- molybdenite (moly disulfide) (space group P6₃/mmc), Cl_S–N_S, 2H polytype, at the measured lattice, charge 0, atom: N with 3 Mo at 1.99 to 2.00 Å, part of the defect: r2SCAN ΔSCF (remark: such values missed their lab check) N 1s BE shift referenced to the nitrogen-on-sulfur defect with charge -1 0.63 eV, initial-state N 1s binding-energy shift with respect to the N_S defect with charge -1 0.60 eV, final-state contribution to the N 1s core-level shift relative to N on the S site in charge state -1 0.03 eV